With r2SCAN shifted to the HSE06 gap, we obtain for monoclinic NaCeSiS4 in #11 a long-wavelength limit of the optical refractive index n_∞ of 2.03, an electronic dielectric constant of 4.11, a refractive index at 589 nm of 2.07, a birefringence in the long-wavelength limit of 0.059, a birefringence at a wavelength of 589 nm of 0.066 and an Abbe number (ν_d) of 33.

With r2SCAN+rVV10 shifted to the HSE06 gap, we obtain for Tl2LaAcS4 in P2/m a long-wavelength limit of the optical refractive index n_∞ of 2.50, an electronic dielectric constant of 6.23, a refractive index at 589 nm of 2.67, a birefringence in the long-wavelength limit of 0.006, a birefringence at a wavelength of 589 nm of 0.006 and an Abbe number (ν_d) of 12.

Calculations on cubic Ba2NdPaO6 in #225 with r2SCAN shifted to the HSE06 gap (remark: 4f levels left out) yield a long-wavelength limit of the optical refractive index n_∞ of 1.93, an electronic dielectric constant of 3.72, a refractive index at 589 nm of 1.96, an Abbe number (ν_d) of 41, a direct optical absorption onset E_onset at 1 μm⁻¹ of 5.94 eV and a calculated E_onset − E_g of 0.70 eV.

Calculations on rhombohedral Cs4La3BiS8 in #166 with r2SCAN+rVV10 shifted to the HSE06 gap yield a long-wavelength limit of the optical refractive index n_∞ of 2.26, an electronic dielectric constant of 5.10, a refractive index at 589 nm of 2.39, a birefringence in the long-wavelength limit of 0.109, a birefringence at a wavelength of 589 nm of 0.141 and an Abbe number (ν_d) of 13.

With r2SCAN+rVV10 shifted to the HSE06 gap, we obtain for monoclinic CsAgTe2 in #12 a long-wavelength limit of the optical refractive index n_∞ of 2.86, an electronic dielectric constant of 8.16, a refractive index at 589 nm of 2.91, a birefringence in the long-wavelength limit of 1.020, a birefringence at a wavelength of 589 nm of 1.219 and a direct optical absorption onset E_onset at 1 μm⁻¹ of 1.00 eV.

Calculations on monoclinic K2SrThTe4 in #10 with r2SCAN+rVV10 shifted to the HSE06 gap yield a long-wavelength limit of the optical refractive index n_∞ of 2.40, an electronic dielectric constant of 5.76, a refractive index at 589 nm of 2.67, a birefringence in the long-wavelength limit of 0.144, a birefringence at a wavelength of 589 nm of 0.242 and a direct optical absorption onset E_onset at 1 μm⁻¹ of 2.69 eV.

With r2SCAN shifted to the HSE06 gap, we obtain for trigonal AcCuSbH in #156 a long-wavelength limit of the optical refractive index n_∞ of 3.65, an electronic dielectric constant of 13.3, a refractive index at 589 nm of 5.79, a birefringence in the long-wavelength limit of 0.079, a birefringence at a wavelength of 589 nm of 0.923 and a direct optical absorption onset E_onset at 1 μm⁻¹ of 1.71 eV.

With r2SCAN+rVV10 shifted to the HSE06 gap, we obtain for monoclinic Na3AcBi2S6 in #12 a long-wavelength limit of the optical refractive index n_∞ of 2.62, an electronic dielectric constant of 6.88, a refractive index at 589 nm of 2.85, a birefringence in the long-wavelength limit of 0.151, a birefringence at a wavelength of 589 nm of 0.199 and an Abbe number (ν_d) of 9.0.

Calculations on Cs3CrO4 in C2 with r2SCAN+U shifted to the HSE06 gap yield a long-wavelength limit of the optical refractive index n_∞ of 1.76, an electronic dielectric constant of 3.11, a refractive index at 589 nm of 1.81, a birefringence in the long-wavelength limit of 0.017, a birefringence at a wavelength of 589 nm of 0.029 and a direct optical absorption onset E_onset at 1 μm⁻¹ of 2.47 eV.

Calculations on NaAtO3 in Pnma with r2SCAN shifted to the HSE06 gap yield a long-wavelength limit of the optical refractive index n_∞ of 2.08, an electronic dielectric constant of 4.32, a refractive index at 589 nm of 2.14, a birefringence in the long-wavelength limit of 0.184, a birefringence at a wavelength of 589 nm of 0.207 and an Abbe number (ν_d) of 24.

With r2SCAN shifted to the HSE06 gap+SOC, we obtain for cubic Cs2PoBr6 in #225 a long-wavelength limit of the optical refractive index n_∞ of 2.17, an electronic dielectric constant of 4.71, a refractive index at 589 nm of 2.45, a direct optical absorption onset E_onset at 1 μm⁻¹ of 2.57 eV, a calculated E_onset − E_g of 0.18 eV and a direct optical absorption onset E_onset at 10 μm⁻¹ of 2.67 eV.

Calculations on monoclinic Rb2SmErS4 in #10 with r2SCAN+rVV10 shifted to the HSE06 gap yield a long-wavelength limit of the optical refractive index n_∞ of 2.16, an electronic dielectric constant of 4.66, a refractive index at 589 nm of 2.26, a birefringence in the long-wavelength limit of 0.093, a birefringence at a wavelength of 589 nm of 0.118 and an Abbe number (ν_d) of 15.

Calculations on Na2NbO3F in P4/nmm with r2SCAN shifted to the HSE06 gap yield a long-wavelength limit of the optical refractive index n_∞ of 1.84, an electronic dielectric constant of 3.38, a refractive index at 589 nm of 1.89, a birefringence in the long-wavelength limit of 0.090, a birefringence at a wavelength of 589 nm of 0.113 and an Abbe number (ν_d) of 24.

Calculations on triclinic C15H18N2O in #1 with r2SCAN+rVV10 shifted to the HSE06 gap yield a long-wavelength limit of the optical refractive index n_∞ of 1.71, an electronic dielectric constant of 2.93, a refractive index at 589 nm of 1.75, a birefringence in the long-wavelength limit of 0.105, a birefringence at a wavelength of 589 nm of 0.117 and an Abbe number (ν_d) of 30.

Calculations on cubic K2BiPaO6 in #225 with r2SCAN shifted to the HSE06 gap+SOC yield a long-wavelength limit of the optical refractive index n_∞ of 2.08, an electronic dielectric constant of 4.31, a refractive index at 589 nm of 2.17, an Abbe number (ν_d) of 13, a direct optical absorption onset E_onset at 1 μm⁻¹ of 3.38 eV and a calculated E_onset − E_g of 0.52 eV.

With r2SCAN+rVV10 shifted to the HSE06 gap, we obtain for RhTeI in P21/m a long-wavelength limit of the optical refractive index n_∞ of 3.59, an electronic dielectric constant of 12.9, a refractive index at 589 nm of 4.33, a birefringence in the long-wavelength limit of 0.516, a birefringence at a wavelength of 589 nm of 1.540 and a direct optical absorption onset E_onset at 1 μm⁻¹ of 1.43 eV.

With r2SCAN+rVV10 shifted to the HSE06 gap, we obtain for monoclinic Na2SrThS4 in #10 a long-wavelength limit of the optical refractive index n_∞ of 2.17, an electronic dielectric constant of 4.72, a refractive index at 589 nm of 2.27, a birefringence in the long-wavelength limit of 0.111, a birefringence at a wavelength of 589 nm of 0.130 and an Abbe number (ν_d) of 16.

Calculations on BaSrCaWO6 in P222 with r2SCAN shifted to the HSE06 gap yield a long-wavelength limit of the optical refractive index n_∞ of 2.03, an electronic dielectric constant of 4.11, a refractive index at 589 nm of 2.08, a birefringence in the long-wavelength limit of 0.005, a birefringence at a wavelength of 589 nm of 0.006 and an Abbe number (ν_d) of 28.

With r2SCAN shifted to the HSE06 gap, we obtain for triclinic NpMoO4(OH)2 in #2 a long-wavelength limit of the optical refractive index n_∞ of 2.50, an electronic dielectric constant of 6.24, a refractive index at 589 nm of 3.30, a birefringence in the long-wavelength limit of 0.695, a birefringence at a wavelength of 589 nm of 1.515 and a direct optical absorption onset E_onset at 1 μm⁻¹ of 2.00 eV.

Calculations on monoclinic Na2Sr3PaS6 in #12 with r2SCAN+rVV10 shifted to the HSE06 gap yield a long-wavelength limit of the optical refractive index n_∞ of 2.09, an electronic dielectric constant of 4.35, a refractive index at 589 nm of 2.18, a birefringence in the long-wavelength limit of 0.031, a birefringence at a wavelength of 589 nm of 0.055 and a direct optical absorption onset E_onset at 1 μm⁻¹ of 2.33 eV.

With r2SCAN shifted to the HSE06 gap, we obtain for hexagonal CsGaSiO4 in #173 a long-wavelength limit of the optical refractive index n_∞ of 1.62, an electronic dielectric constant of 2.61, a refractive index at 589 nm of 1.63, a birefringence in the long-wavelength limit of 0.015, a birefringence at a wavelength of 589 nm of 0.016 and an Abbe number (ν_d) of 66.

With r2SCAN+rVV10 shifted to the HSE06 gap, we obtain for monoclinic AuScSnTe3 in #11 a long-wavelength limit of the optical refractive index n_∞ of 4.18, an electronic dielectric constant of 17.4, a refractive index at 589 nm of 5.38, a birefringence in the long-wavelength limit of 0.480, a birefringence at a wavelength of 589 nm of 0.928 and a direct optical absorption onset E_onset at 1 μm⁻¹ of 0.87 eV.

With r2SCAN shifted to the HSE06 gap, we obtain for tetragonal Li2PbTa2O7 in #139 a long-wavelength limit of the optical refractive index n_∞ of 2.15, an electronic dielectric constant of 4.63, a refractive index at 589 nm of 2.21, a birefringence in the long-wavelength limit of 0.000, a birefringence at a wavelength of 589 nm of 0.008 and an Abbe number (ν_d) of 28.

Calculations on monoclinic Ga2Te2Se in #9 with r2SCAN+rVV10 shifted to the HSE06 gap yield a long-wavelength limit of the optical refractive index n_∞ of 2.93, an electronic dielectric constant of 8.60, a refractive index at 589 nm of 3.43, a birefringence in the long-wavelength limit of 0.174, a birefringence at a wavelength of 589 nm of 0.362 and a direct optical absorption onset E_onset at 1 μm⁻¹ of 1.57 eV.